Crystal; Space group; Case; Functional; Remark; Result
amorphous indium gallium zinc oxide with an atomic ratio of In:Ga:Zn = 5:1:3; -; "O atom (bonded to 3 In; 3.19 Å from the defect) at an O vacancy (charge 0; the missing O was bonded to 4 In; nearest metals In at 1.8 Å, In at 1.9 Å, In at 1.9 Å, In at 3.6 Å and In at 3.7 Å)"; DFT-r2SCAN; "such values missed their lab check; a learned potential made the glass"; "quadrupole coupling C_Q of ¹⁷O 5.18 MHz; field-gradient asymmetry η 0.39"
reaction HfH(NH2)CpCl* → HfH(NH2)(Cp)* + Cl* on Hf/N-terminated HfN(100); -; -; RPBE//rev-vdW-DF2; this method puts whole depositions too far uphill; reaction energy (each species adsorbed separately) 0.04 eV
outward H diffusion at the (100) facet of ferromagnetic Ni; -; H coverage 1.8 atoms/nm², from the most stable site at 2.15–4.3 Å depth to the most stable subsurface site up to 2.15 Å deep, tunneling neglected; r2SCAN+rVV10 + harmonic transition-state theory on rescaled rev-vdW-DF2 geometries and vibrations; the same calculation in rev-vdW-DF2 missed its lab check; "log10 of the rate constant in s⁻¹ (200 °C) 7.3; log10 of the rate constant in s⁻¹ (300 °C) 8.3; log10 of the rate constant in s⁻¹ (400 °C) 9.0"
hafnium(IV) oxide; No. 29; F_O-F_O pair, charge -1, spin 1/2, on the O site with 3 Hf at a mean 2.10 Å and the O site with 4 Hf at a mean 2.18 Å, about C1 symmetry, nucleus: Hf with 5 O at 2.10 to 2.21 Å and 2 F at 2.12 to 2.20 Å, 3.44 Å from the atom with the most spin; DFT-HSE06; "hardly checked against measurements for such a metal; this charge is never the stable one; the electron may be partly the host's own; the orbital term is left out, and may be large; the isotropic part lacks core polarization"; "isotropic ¹⁷⁷Hf hyperfine coupling a 46.6 MHz; axial ¹⁷⁷Hf hyperfine coupling b (A∥ = a + 2b) -4.62 MHz"
α-cristobalite SiO2(101) with 4.9 single silanols per nm²; -; "band of the bend of OH bonded to Hf (mixed with the motion of the slab's own bonds; torsion of OH bonded to Si; one mode per cell) at the reacting site before the step Hf-O-H* + ZnEt2 → Hf-O-ZnEt* + C2H6 (earlier: HfCl4 binds at O-H and loses Cl as HCl, then H2O replaces the grafted group's Cl with OH, releasing HCl (three times)), 1.6 nm² cell"; rev-vdW-DF2; "such values missed their lab check in r2SCAN+rVV10; less sure, as it couples to atoms that were held"; harmonic wavenumber 637 cm-1
solution-phase reaction CH3C(O)OOH + GeF(OH)2(GeH3) → CH3COOH + GeF(OH)2(OGeH3) (solvent: water); -; in pure water, 1 M undissociated molecules, continuum solvation only; DLPNO-CCSD(T)/CBS//B3LYP-D4 plus ωB97M-V/SMD solvation; checked against only a few measurements; Gibbs energy of reaction at 25 °C -362.9 kJ/mol
Si2H6 on CoSi2(111), Si-terminated, precovered with iPr-dad (0.7 nm⁻²); -; 1.49 nm² cell, iPr-dad: 1,4-diisopropyl-1,4-diazabutadiene; rev-vdW-DF2; "this method missed its lab check on clean surfaces; the clean surface's cell may differ in width"; change in adsorption energy from the clean surface (positive if weaker) -0.12 eV
α-AlF3(01-12) with one added AlF3 unit; -; reaction Al(acnac)2* + F* + Hacnac(g) → Al(acnac)3* + HF(g) (acnac = 4-iminopent-2-en-2-olate) at the added Al atom (originally bonded to 5 F), 1.92 nm² cell; HSE06-D3(BJ)//r2SCAN+rVV10; "not checked against measurements; a state may be metastable; crowded by its periodic images"; reaction energy of the ligand's uptake -0.27 eV
gaseous Zr(OMe)4(OMe2); -; name: (dimethyl ether)tetramethoxozirconium; B2GP-PLYP-D3(BJ)//ωB97X-D3(BJ); not checked against measurements; "vertical ionization energy 9.09 eV; adiabatic ionization energy 8.09 eV; adiabatic electron affinity (the anion is in loosely held pieces) 1.00 eV; anion vertical detachment energy (the anion is in loosely held pieces) 2.70 eV"
C-type scandium sesquioxide; -; Au_i center; r2SCAN with HSE06 band edges; "a lower state may be missing; spin-orbit coupling matters here, and is left out; less sure for a partly filled d or f shell; a charge may not be stable; an unsure finite-size correction; the carriers may be the host's own; the host's gap may be too narrow"; "transition level above valence band (+5/+4) 0.20 eV; transition level below conduction band (+5/+4) 5.49 eV"
elemental rhodium; No. 225; Mn impurity on the (111) surface, Mn substituting for a mid-terrace surface Rh atom on unreconstructed vicinal (332), close-packed B-type steps (triangular microfacet), terrace width 12.3 Å, one Mn per 8.0 Å of step; RPBE on rescaled PBEsol geometries; -; magnetic moment of Mn 3.7 μB
hydroxylated hexagonal La2O3(0001) with 10.0 × 10¹⁴ OH per cm²; -; band of the O-H stretch of weakly hydrogen-bonded OH bonded to two La (one mode per cell) at the reacting site before the step O-H* + MoO2Cl2 → O-MoO2Cl* + HCl, cell area 1.2 nm²; r2SCAN+rVV10; one of several forms of this termination; "mean length of the stretching bonds 0.962 Å; Cartesian force constant between the bond's two atoms (along the bond) 49.5 eV/Å²; hydrogen-bond length from H to O 2.55 Å"
a single Au adatom at a B step (with a triangular microfacet) of Al(111); -; -; transition-state theory on r2SCAN+rVV10; this method missed its lab check on barriers; "rate per path of hopping on the terrace (25 °C) 2.3e+10 s⁻¹; rate per path of hopping on the terrace (100 °C) 5.2e+10 s⁻¹"
β-Ga2O3; C2/m; Mn on Ga's site, charge -1, spin 5/2, on the Ga site with 6 O at a mean 2.00 Å, about Cs symmetry, nucleus: Ga with 4 O at 1.84 Å, 3.49 Å from the atom with the most spin, mean of 2 alike; PBEsol on HSE06 geometries; the isotropic part lacks core polarization; "isotropic ⁶⁹Ga hyperfine coupling a 6.00 MHz; axial ⁶⁹Ga hyperfine coupling b (A∥ = a + 2b) 0.36 MHz"
Si(OH)2O(SiH2O) ring + H2F3⁻ reaction (aqueous, Si-O cleavage at Si(OH)2-O, strained SiO2 cluster model); -; microsolvated by 3 extra waters, 1 mol/L etchant, associative route; ωB97M-V/C-PCM//B3LYP-D4; "this method missed its lab check; the change with temperature is unreliable"; log10 of the Eyring rate per bond in s⁻¹ (80 °C, 1 mol/L of etchant) 6.8
bixbyite diindium trioxide; -; Hf_In-O_i pair, most favourable atomic arrangement for each defect charge; DD-r2SCAN; not checked against measurements; "transition level above valence band (+1/-1) 2.48 eV; pressure coefficient of the transition level's height above the valence band (+1/-1) 0 meV/GPa; pressure coefficient of the transition level's depth below the conduction band (+1/-1) 36 meV/GPa"
reaction C2H5* → C2H4* + H* on Al-terminated Al3Ta(110) precovered with 4.3 C2H5 per nm²; -; surface cell area 1.4 nm²; optB88-vdW//rev-vdW-DF2; the same calculation in rev-vdW-DF2 missed its lab check on clean surfaces' barriers; "activation barrier from the adsorbed reactant 1.20 eV; reverse activation barrier from the separately adsorbed products 0.82 eV"
interstitial hydrogen in amorphous indium hafnium zinc oxide (In:Hf:Zn = 3:1:2); -; simulation cell of 145 atoms, sample ID 4, Fermi level at the conduction band bottom, energies vs. ½H2; HISS; "a learned potential made the glass; not checked against measurements; includes a lasting rearrangement of the glass"; formation energy at the most stable site (charge -1, as a hydroxyl beside two trapped electrons) -0.24 eV
the reactant complex of the gas-phase protolysis Al(CH3)2Cl + CH3CH2OH → Al(CH3CH2O)(CH3)Cl + CH4; -; singlet; ωB97M-V//ωB97X-D3(BJ); not checked against measurements; enthalpy at 298 K relative to the separated reactants -100.2 kJ/mol
Si32C16O48H32 model of organosilicate glass (SiCOH) in which one bridge in four is CH2; -; reaction Si-O + CH3OH → Si-OCH3 + H-O of one molecule with one Si-O bond, for one 1.64 Å Si–O bond selected for low transition-state energy, attacked Si coordinated by 3 O and 1 C, leaving O by 2 Si, Si–O–Si angle 131°; rev-vdW-DF2 on r2SCAN+rVV10 geometries; "not checked against measurements; the glass is a bond-switching model"; energy of the molecule beside the bond before it reacts (relative to the free gas and the empty glass) -0.56 eV
(001)-oriented silicon with an otherwise bare 2×1 surface and rebonded SB step edges; -; "reaction GeH3* → GeH2* + H* (decomposition of an adsorbed fragment; the group's H moves to a surface Si atom that is two bonds from its site, and its Ge atom bonds to a surface Si atom that is bonded to its site) at two neighbouring rebonded atoms at a step's foot (Si-GeH3 and Si-H), 4.73 nm² surface cell"; r2SCAN+rVV10; "a bare dimer is flat rather than buckled in some state; its electronic state is in doubt; the steps were kept buckled, though a level form with spins is lower in some methods"; "zero-point correction to the activation barrier -0.11 eV; zero-point correction to the reaction energy 0.02 eV"
a rearranged form of hydroxylated tetragonal SrTiO3(001), SrO-ended, with OH that bridge two Sr and lattice OH, after adsorbing 0.8 HCl per nm²; -; 1.21 nm² cell; r2SCAN+rVV10; a rebuilt layer, which a real surface needn't reach; shift of the vacuum level from the unmodified surface (against the potential deep in the slab) 0.53 eV
adsorbate-free Co(0001) surface; -; ordered monolayer of the phosphonic acid C12H24F3O3P (R-PO(OH)2 → RPO3H* + ½ H2, R = 12,12,12-trifluorododecyl), surface density 3.81 molecules per nm², 1 in each cell; BEEF-vdW on rev-vdW-DF2 geometries; "this kind of calculation missed its lab check; such changes were mostly too negative"; change in work function on coating -0.01 eV
monoclinic zirconium(IV) oxide; No. 14; Ag_Zr center, spin-polarized, total moment 0 μB at charge state -1 and 1 μB at charge state -2; DFT-HSE06; -; "mass-weighted displacement ΔQ between the charge states (-1/-2) 2.97 amu^½ Å; largest displacement of an atom between the charge states (-1/-2) 0.23 Å"
adsorbate-free Pd(111) surface; -; ordered monolayer of the thiol C8H18S (R-SH → RS* + ½ H2, R = octyl), surface density 4.36 molecules per nm², 2 in each cell; rev-vdW-DF2; "not checked against measurements; r2SCAN+rVV10's magnetism here may be an artefact"; "reaction energy per molecule (from the uncoated surface and the gas, negative if favourable) -2.17 eV; reaction energy per area (from the uncoated surface and the gas, negative if favourable) -9.5 eV/nm²; work function of the uncoated surface 5.56 eV"
the reaction IrF6* → IrF5* + F* on Al/Ir-terminated IrAl(110) precovered with 6.8 CH3 per nm²; -; 1.02 nm² cell; harmonic transition-state theory on optB88-vdW//rev-vdW-DF2; "the same calculation in rev-vdW-DF2 missed its lab check on clean surfaces' barriers; an adsorbed state may be short-lived; the saddle has no imaginary mode on a rigid slab; may be too fast, as any rise to the separated fragments isn't counted"; "log10 of the forward rate constant in s⁻¹ (200 °C) 12.5; log10 of the forward rate constant in s⁻¹ (300 °C) 12.6; log10 of the forward rate constant in s⁻¹ (400 °C) 12.7"
AlHF2* → AlF2* + H* on Al/Ru-terminated RuAl(110); -; -; optB88-vdW//rev-vdW-DF2; "the same calculation in rev-vdW-DF2 missed its lab check; the top lies below the separated reactants or products"; "activation barrier from the adsorbed reactant 0.11 eV; energy of the transition state relative to the gas-phase reactant -2.53 eV"
bixbyite yttrium sesquioxide; -; Ge_Y-Hf_Y pair, most favourable atomic arrangement for each defect charge; DFT-r2SCAN; "its two charges lie on unlike sites or axes; not checked against measurements"; "transition level above valence band (0/-1) 3.97 eV; pressure coefficient of the transition level's height above the valence band (0/-1) 27 meV/GPa; pressure coefficient of the transition level's depth below the conduction band (0/-1) 0 meV/GPa"
reconstructed clean β-Si3N4(0001); -; recoil ejection of Si from the surface, Si atom 0.66 Å below the topmost atom, with 3 Si-N bonds to the surface, recoil along the outward surface normal, 1.50 nm² cell, 0 K; r2SCAN+rVV10 on r2SCAN geometries; not checked against measurements; frozen-atom removal energy (to take neutral Si far away with every atom frozen) 13.30 eV
bare Ir(111); -; ordered monolayer of the thiol C6H6S (R-SH → RS* + ½ H2, R = phenyl), 4.49 molecules per nm², 2 per cell; rev-vdW-DF2; -; "mean number of bonds to the surface 3 per molecule; mean bond length from the molecule's S to the surface's Ir 2.51 Å"
gaseous α-terpinene; -; name: 1-isopropyl-4-methyl-1,3-cyclohexadiene; binary-encounter-Bethe (BEB) theory on G0W0 levels//ωB97X-D3(BJ); not checked against measurements; "total electron-impact ionization cross section at 50 eV 25.9 Å²; total electron-impact ionization cross section at 70 eV 27.2 Å²; total electron-impact ionization cross section at 100 eV 26.3 Å²; total electron-impact ionization cross section at 200 eV 20.6 Å²; total electron-impact ionization cross section at 500 eV 11.9 Å²; total electron-impact ionization cross section at 1000 eV 7.20 Å²"
Al3Sc; Pm-3m; Zr on Sc's site, rich limits set by the pure elements or spontaneous vacancies, ignoring other compounds; PBEsol on r2SCAN geometries; not checked against measurements; "solution energy (Al-rich, Zr from bulk Zr) -2.00 eV; solution energy (Sc-rich, Zr from bulk Zr) -0.11 eV"